Computed values

We ran r2SCAN on Ca2HfO4 (space group Pbam, orthorhombic) and found that its mean atomic volume is 13.1 Å^3/atom.

When Rb3GdLu2O6 (space group P6_3/mcm, hexagonal) is calculated with r2SCAN (remark: the magnetic order is undecided), the magnetic moment is 0.58 Bohr magnetons per atom.

When InAl2As3 (space group Cc, monoclinic) is calculated with HSE06, the calculated smallest direct gap is 2.05 eV and the calculated SOC-corrected band gap is 1.94 eV.

When Sc2O2S (space group P63/mmc) is calculated with the study of doping limits (r2SCAN, against HSE06's band edges), the p-type Fermi-level pinning energy above the valence-band maximum is -0.02 eV and the n-type doping limit below the conduction band minimum is -0.51 eV.

We ran r2SCANh on Ba2Pa2O7 (space group Fd-3m) and found that its magnetic moment is 0.00 Bohr magnetons per atom.

We ran r2SCAN on Tm3Ni6Zn2 (space group Im-3m, cubic) (treated as non-magnetic) and found that its mean atomic volume is 15.2 Å^3/atom.

When SrGaPO (space group R3m, rhombohedral) is calculated with derived from HSE06, and from the study of doping limits (r2SCAN+rVV10, against HSE06's band edges), the Fermi energy range ΔEF between the two doping limits is 2.51 eV.

When CaY4N4 (space group R3m) is calculated with r2SCAN, the E_form is -1.66 eV/atom.

We ran r2SCAN on BaCuInS3 (space group Cmcm) and found that its E_form is -1.21 eV/atom.

When the (110) surface of ScZrAgGa (space group F-43m, cubic) is calculated with r2SCAN, the work function Φ is 3.98 eV.

We ran r2SCAN on SrPbTi2O6 (space group I4mm, tetragonal) and found that its mean atomic volume is 12.3 Å^3/atom.

When CuAu-ordered InAlAs2 (space group P-4m2, tetragonal) is calculated with r2SCAN+rVV10, the magnetic moment is 0.00 Bohr magnetons per atom.

When ZrRu2Si2 (space group I4/mmm, tetragonal) is calculated with r2SCAN, the bulk modulus K is 202 GPa.

We ran r2SCAN on Ni3Ga3Pb (space group P-3m1, trigonal) and found that its shear elastic modulus is 33 GPa and its tensile modulus is 85.2 GPa.

We ran r2SCAN on HfAsS (space group P4/nmm, tetragonal) and found that its mean atomic volume is 18.0 Å^3/atom.

We ran HSE06 on Nd2Be2O5 (space group C2/c) (remark: 4f levels left out) and found that its calculated smallest direct gap is 5.66 eV and its calculated SOC-corrected band gap is 5.64 eV.

We ran r2SCAN on WMoNi2P4 (space group P-6m2, hexagonal) and found that its density is 8.07 g/cm^3, its signed distance to the hull of all other phases (positive above) is 0 meV/atom, its cohesive energy Ec is 5.12 eV/atom and its density of states at the Fermi level is 0.25 per eV per atom.

When Ta9S (space group P4/nmm, tetragonal) is calculated with r2SCAN+D4, the bulk modulus K is 126 GPa.

When KGdHfO4 (space group P-42_1m, tetragonal) is calculated with r2SCAN (remark: the magnetic order is undecided), the magnetic moment is 0.00 Bohr magnetons per atom.

We ran r2SCAN+U+rVV10 on GdCuO3 (space group R-3c) and found that its E_form is -2.23 eV/atom.

We ran r2SCAN on RbTa8B2Te8 (space group Pmn2_1, orthorhombic) and found that its E_form is -0.61 eV/atom.

We ran a hydrogen-like model (on r2SCAN's band mass) on the point defect Ga_Ge in monoclinic copper germanium sulphide (space group Cc, monoclinic) (remark: a hydrogen-like estimate) and found that its trap depth of the deepest defect level, relative to the nearest band edge is 0.06 eV and its dopant acceptor ionisation energy from the valence-band edge is 0.06 eV.

When the (10-14) surface of Ti9C4O2 (space group P-3c1, trigonal) is calculated with the study of adsorption in BEEF-vdW (on RPBE's structures), the standard deviation of the hydrogen adsorption energy over the BEEF-vdW ensemble is 0.10 eV.

We ran r2SCAN on the (001) surface of Ag5Hg2In5(SO4)12 (space group P2, monoclinic) (remark: may be polar) and found that its surface energy γ is 0.44 J m⁻².